Computed values

formula & space group & method & shear modulus [GPa] & tensile modulus [GPa] \\
\hline
Ni₂CoTe₂ & R3̄m, #166 & DFT (r2SCAN) & 42 & 107 \\
Zr₃RuO & Cmcm, #63 & DFT (r2SCAN) & 74 & 193 \\